Calculated properties

1. t-Hf0.5Zr0.5O2:Bi (P42/nmc) with 18.8% Bi on the cation sublattice and 4.69% charge-compensating V_O on the O sublattice, zero stress, one Hf13Zr13Bi6O61 special quasirandom structure (SQS): r²SCAN+rVV10 (remark: not checked against measurements; the tetragonal cell is distorted, and is tetragonal only on average) smallest pseudocubic lattice constant 5.165 Å, length of the middle pseudocubic axis 5.172 Å, longest pseudocubic lattice constant 5.201 Å
2. amorphous InGaZnO4 quenched at 3 K/ps, O atom (bonded to 1 In, 1 Ga and 2 Zn; 3.44 Å from the defect) at an O vacancy (charge +2; the missing O was bonded to 2 Ga and 1 Zn; nearest metals Ga at 1.9 Å, Zn at 1.9 Å, Ga at 2.0 Å, Zn at 3.2 Å and Zn at 3.3 Å): DFT (r2SCAN) (remark: not checked against measurements; a learned potential made the glass; without the cell's charged background, about 0.2 eV higher per unit of positive charge; with the core hole its sign may differ) initial-state chemical shift of the O 1s binding energy from its mean in the defect-free film 0.33 eV, O 1s binding energy shift without final-state effects, relative to the same atom in the absence of the defect -0.31 eV
3. freestanding (001)-oriented nonpolar Pbcn HfO2 thin film with a thickness of 2 cation layers, indices in the a, b, c = 4.9, 5.7, 5.2 Å setting, adsorbate-free: r²SCAN+rVV10 (remark: this method missed its lab check; the film left that phase as it relaxed, and what it became depends on the search) (d_1,2 − d_bulk)/d_bulk for cation planes numbered from the surface (mean over both sides of the slab) 4.9 %
4. gas-phase reaction SiH3(NiPr2) → SiH3(NHiPr) + propene: PBE0-D3(BJ) (remark: not checked against measurements) single-step barrier height in enthalpy at 298 K 277.8 kJ mol⁻¹, molar entropy of activation for one step at 298 K and 1 bar -3 J/(mol K)
5. gaseous Rh(OAc), name: (acetato)rhodium: B2GP-PLYP-D3(BJ)//ωB97X-D3(BJ) (remark: the singlet is spin-contaminated, so the true gap may differ much) E(singlet) − E(triplet) 0.32 eV
6. aqueous cleavage of the Si-O bond of Si(OH)2-O in the ring Si(OH)2O(Si(OH)2O)2 (a cluster model of strained SiO2) by acid hydrolysis with H3O⁺, associative attack at 1 molar etchant, with 3 more water molecules included explicitly: B3LYP-D4/C-PCM (remark: this method missed its lab check; probably too high, as the hydronium must stay beside the bond) rise in G at 25 °C evaluated between the same two points as the ωB97M-V barrier 84.3 kJ mol⁻¹
7. the reaction Al(C2H5)(acac)* → Al(C2H5)* + acac* on Al/Ir-terminated IrAl(110), acac: acetylacetonate: r²SCAN+rVV10//rev-vdW-DF2 (remark: the same calculation in rev-vdW-DF2 missed its lab check; the saddle has no imaginary mode on a rigid slab; the surface itself rearranges; a much lower path may exist) activation energy from the adsorbed reactant 1.57 eV
8. Ca/W co-substituted Pca2₁ Hf0.5Zr0.5O2 (Ca on 6.25% of cation sites, W on 6.25% of cation sites), zero stress, one Hf14Zr14Ca2W2O64 special quasirandom structure (SQS): r²SCAN+rVV10 W effective coordination number 6.3, mean bond distance of W to its bonded neighbours 1.970 Å, O effective coordination number 3.3, mean bond distance of O to its bonded neighbours 2.121 Å
9. the gas-phase ligand exchange WCl6 + Al(CH3)3 → W(CH3)Cl5 + Al(CH3)2Cl: ωB97M-V//ωB97X-D3(BJ) (remark: not checked against measurements) ΔH_rxn at 298 K -69.0 kJ mol⁻¹, ΔG_rxn (100 °C, 1 bar) -79.5 kJ mol⁻¹, ΔG_rxn (200 °C, 1 bar) -82.6 kJ mol⁻¹, ΔG_rxn (300 °C, 1 bar) -85.7 kJ mol⁻¹, ΔG_rxn (400 °C, 1 bar) -88.9 kJ mol⁻¹
10. wurtzite-structure GaN containing 12.5 at.% magnesium and 12.5 at.% silicon relative to total cations, stress-free, single Ga36Mg6Si6N48 special quasirandom structure, collective polarization reversal through the hexagonal-BN-like intermediate: DFT (LDA) (remark: not checked against measurements) barrier height for polarization switching 408.1 meV per formula unit, end-point energy difference of the switching path (final minus initial) at fixed dopant arrangement 1.5 meV per formula unit, spontaneous polarization Ps (half the switched charge along c) 137.0 μC cm⁻²
11. the gas-phase dissociation SiCl4(PMe3) → SiCl4 + PMe3: r²SCAN-D4//ωB97X-D3(BJ) (remark: not checked against measurements) dissociation energy at 0 K 0.24 eV
12. amorphous multicomponent oxide with In, Ga and Zn cations in a mole ratio of 1:3:2, O atom (neighbours Ga at 1.87 Å (which has 4 O), Ga at 1.95 Å (5 O), In at 2.25 Å (5 O); H at 2.21 Å; 2.21 Å from the defect) at interstitial H (charge 0; as H on metal; nearest metals Zn at 1.9 Å, In at 2.2 Å, Ga at 2.2 Å, Ga at 3.1 Å and Ga at 3.3 Å): DFT (r2SCAN) (remark: a learned potential made the glass; the structure isn't a minimum in HSE06; this form is never the stable one in HSE06) site-projected s spin magnetisation (PAW sphere) 0.005 electrons, p component of the local spin magnetization in the PAW sphere 0.117 electrons
13. the gas-phase dissociative electron attachment e⁻ + RhH3 → RhH2 + H⁻: PBE0-D3(BJ)//ωB97X-D3(BJ) (remark: not checked against measurements) Eth (thermochemical, 0 K) 2.15 eV
14. 4H-CSi in P6_3mc, Ca-for-Si substitution (Ca_Si), Si(k) site, total magnetization 2 μ_B (q = 0) and 1 μ_B (q = -1): hybrid DFT (HSE06) (remark: the spin is unsure; such values missed their lab check) ΔE_rel at q = 0, initial geometry q = -1 0.36 eV, Huang–Rhys factor for lattice relaxation after the charge-state change -1 → 0, evaluated in charge state 0 6.5, ħΩ (charge 0, 0/-1 configuration coordinate) 47 meV, ΔE_rel at q = -1, initial geometry q = 0 0.39 eV, Huang–Rhys factor for lattice relaxation after the charge-state change 0 → -1, evaluated in charge state -1 6.8, ħΩ (charge -1, 0/-1 configuration coordinate) 49 meV
15. reaction HCOOH* → CHOH* + O* on Rh(211) precovered with 1.7 hfac per nm², 1.78 nm² cell, hfac: hexafluoroacetylacetonate: optB88-vdW//rev-vdW-DF2 (remark: the same calculation in rev-vdW-DF2 missed its lab check on clean surfaces' barriers; the search may have missed a lower arrangement of the layer; the clean surface's cell may differ in width) ΔEa,app (covered − clean), with gas-phase reference states 0.05 eV
16. hydrogen adatom on copper (110): RPBE (remark: not checked against measurements) Eb of the adatom relative to the free atom (negative = bound) -2.284 eV
17. Cr segregated at the Σ7 (21-30)[0001] symmetric tilt grain boundary in hcp Ru, solute concentration at the boundary of 1 atom/0.61 nm²: RPBE (remark: only its sign in r2SCAN was checked against measurements; the host has moments that may be an artifact) Rice-Wang strengthening energy per solute atom (positive = strengthening, negative = embrittling), solute in its most stable site on either fracture surface -0.20 eV
18. W (110), bare, TiCl4 adsorbed, 1.13 nm² of surface per supercell: RPBE//r²SCAN+rVV10 (remark: not checked against measurements) adsorption energy of the intact molecule, negative when bound -1.59 eV
19. dissociation of cyclo[CH2CH2CH2CH2CH]* into cyclo[CH2CH2CH2CHCH]* and H* on the Si-terminated IrSi(011) surface (axes b < a < c): rev-vdW-DF2 C-H bond length in the transition state (breaking bond) 1.82 Å, ν‡ (magnitude of the imaginary frequency, fixed slab) 252 1/cm, net Bader charge of the adsorbate at the transition state -0.32 e, zero-point energy correction to the forward activation energy -0.17 eV
20. gas-phase reaction SiMe3(NMe2) + NH3 → SiMe2(NH2)(NMe2) + CH4: PBE0-D3(BJ) enthalpy of reaction at 298 K -62.0 kJ mol⁻¹, reaction entropy at a temperature of 298 K and a pressure of 1 bar -8 J/(mol K)
21. aqueous [Cu(C3H4N2)2(H2O)4]²⁺ ion, octahedral, doublet, ligand bound by 2 ring N, protonated at ring N ×2; ligand, in any protonation state: pyrazole: ωB97M-V/SMD//B3LYP-D4 with 12 explicit outer waters total charge on the outer waters from IAO population analysis 0.55 e
22. anatase TiO2 in I41/amd, Fe on Ti's site, charge +1, spin 3/2, about D2d symmetry, nucleus: O with 1 Fe at 1.85 Å and 2 Ti at 1.98 Å, 1.85 Å from the atom with the most spin, mean of 2 alike: hybrid DFT (HSE06) (remark: a lower, rearranged state exists) isotropic hyperfine parameter a for ¹⁷O -4.10 MHz, b(¹⁷O) in A∥ = a + 2b -6.64 MHz, oxygen-17 quadrupole coupling constant (QCC) -5.07 MHz, asymmetry of the EFG tensor 0.49, N↑ − N↓ in the atom's Voronoi cell 0.011 electrons, l = 0 projected spin population in the atom's PAW sphere 0.001 electrons
23. gas-phase reaction Rh(allyl)3 + H2 → Rh(allyl)2H + propene: ωB97M-V//PBE0-D3(BJ) (remark: not checked against measurements) enthalpy of reaction at 298 K 8.6 kJ mol⁻¹, Gibbs free energy of reaction at 298 K and 1 bar -13 kJ mol⁻¹, Gibbs free energy of reaction at 500 K and 1 bar -27 kJ mol⁻¹, Gibbs free energy of reaction at 700 K and 1 bar -39 kJ mol⁻¹
24. gas-phase reaction La(iPrCp)3 + NH3 → La(iPrCp)2(NH2) + iPrCpH: r²SCAN-D4//PBE0-D3(BJ) (remark: not checked against measurements) enthalpy of reaction at 298 K 123.7 kJ mol⁻¹